DFT results

RPBE run on hcp Ru, Pd_Ru (remark: the same calculation in PBEsol missed its lab check) finished: V_rel = 1.4 Å3, strain derivative of the formation energy under tensile biaxial strain in the (001) plane = -28 meV/%, slope of defect formation energy vs. axial tensile strain, uniaxial stress in the [100] direction = -10 meV/%
DFT (r2SCAN) run on FeSi-type CoSi, Ni_Co (remark: a doubtful electronic state; not checked against measurements) finished: V_rel = 0.6 Å3, strain derivative of the formation energy under tensile biaxial strain in the (001) plane = -11 meV/%, slope of defect formation energy vs. axial tensile strain, uniaxial stress in the [100] direction = -4 meV/%
DFT (r2SCAN) run on alpha-Al2O3 in R-3c, N on O's site next to interstitial H, in its lowest form at each charge (remark: not checked against measurements) finished: trace of the relaxation volume tensor for q = +1, EF at the VBM = 4.6 Å3, ΔV_rel (q = +1, EF = EC) = 12.6 Å3
DFT (r2SCAN) run on VSi2 in P6222, off-center C on V's site finished: Ω_rel (supercell size: 243 sites) = 2.1 Å3, distance from the point-defect atom to the closest silicon atom = 1.83 Å, C defect-atom offset from the site center, Δr = 1.15 Å, Bader charge of the C defect atom = -2.65 e
DFT (r2SCAN) run on Ag in Fm-3m, Ni on Ag's site (remark: the same calculation in PBEsol missed its lab check) finished: V_rel = -7.2 Å3, strain derivative of the formation energy under tensile biaxial strain in the (111) plane = 51 meV/%, slope of defect formation energy vs. axial tensile strain, uniaxial stress in the [100] direction = 7 meV/%
DFT (r2SCAN) run on cubic RhAl in Pm3̄m, #221, migration of the hydrogen interstitial, H surrounded by 3 Rh and 2 Al at the rate-determining saddle point for three-dimensional diffusion (remark: rough, from a coarse k-mesh) finished: V_rel = 4.2 Å3
DD-r2SCAN run on cubic Y₂O₃, Hᵢ, minimum-energy configuration at every charge state (remark: not checked against measurements) finished: trace of the relaxation volume tensor for q = -1, EF at the VBM = 3.6 Å3, ΔV_rel (q = -1, EF = EC) = -1.1 Å3, rate of change of the formation energy with equibiaxial tensile strain in (001), charge -1, Fermi level at the top of the valence band = -35 meV/%, strain sensitivity of the defect formation energy under [110] uniaxial tensile stress, signed minimum over orientations (q = -1, Fermi level at VBM) = -21 meV/%, maximum strain derivative of the defect formation energy over orientations, uniaxial tension along [110], charge state -1, Fermi level at the VBM = -7 meV/%
hybrid DFT (HSE06) run on zinc-blende SiC, B_C–B_Si center, minimum-energy configuration at every charge state (remark: not checked against measurements) finished: relaxation volume ΔV_rel of the 0 charge state = 0.0 Å3, rate of change of formation energy with (001) in-plane biaxial tensile strain at charge 0 = 0 meV/%, strain sensitivity of the defect formation energy under [110] uniaxial tensile stress, signed minimum over orientations (q = 0) = -1 meV/%, strain derivative of the defect formation energy for uniaxial stress along [110] (tensile strain positive), charge state 0, maximum over defect orientations = 1 meV/%
hybrid DFT (HSE06) run on c-Si, Vac_Si–Hᵢ center, minimum-energy configuration at every charge state finished: trace of the relaxation volume tensor for q = +1, EF at the VBM = -3.5 Å3, ΔV_rel (q = +1, EF = EC) = -6.3 Å3, rate of change of the formation energy with equibiaxial tensile strain in (001), charge +1, Fermi level at the top of the valence band = 27 meV/%, strain sensitivity of the defect formation energy under [110] uniaxial tensile stress, signed minimum over orientations (q = +1, Fermi level at VBM) = -40 meV/%, maximum strain derivative of the defect formation energy over orientations, uniaxial tension along [110], charge state +1, Fermi level at the VBM = 65 meV/%
DD-r2SCAN run on bixbyite In₂O₃, C_O–F_O center, minimum-energy configuration at every charge state (remark: the pair may not be bound; not checked against measurements) finished: trace of the relaxation volume tensor for q = +3, EF at the VBM = 14.8 Å3, ΔV_rel (q = +3, EF = EC) = 31.9 Å3, (dE_f/dε_∥)_min over orientations, (001) biaxial strain, tension positive, q = +3, EF = E_VBM = -271 meV/%, maximum dE_f/dε over defect orientations for biaxial tensile strain in the (001) plane, q = +3, EF at the VBM = -68 meV/%, strain sensitivity of the defect formation energy under [110] uniaxial tensile stress, signed minimum over orientations (q = +3, Fermi level at VBM) = -104 meV/%, maximum strain derivative of the defect formation energy over orientations, uniaxial tension along [110], charge state +3, Fermi level at the VBM = 36 meV/%
DD-r2SCAN run on CaF2 in Fm-3m, interstitial H next to interstitial H, in its lowest form at each charge (remark: the pair may not be bound; not checked against measurements) finished: trace of the relaxation volume tensor for q = +2, EF at the VBM = 15.8 Å3, ΔV_rel (q = +2, EF = EC) = 38.5 Å3, (dE_f/dε_∥)_min over orientations, (001) biaxial strain, tension positive, q = +2, EF = E_VBM = -207 meV/%, maximum dE_f/dε over defect orientations for biaxial tensile strain in the (001) plane, q = +2, EF at the VBM = -97 meV/%, strain sensitivity of the defect formation energy under [110] uniaxial tensile stress, signed minimum over orientations (q = +2, Fermi level at VBM) = -140 meV/%, maximum strain derivative of the defect formation energy over orientations, uniaxial tension along [110], charge state +2, Fermi level at the VBM = 24 meV/%
DFT (r2SCAN) run on cubic RuAl in Pm3̄m, #221, Zr_Al finished: Ω_rel (supercell size: 216 sites) = 8.9 Å3, distance from the point-defect atom to the closest ruthenium atom = 2.66 Å, Bader charge of the Zr defect atom = 1.59 e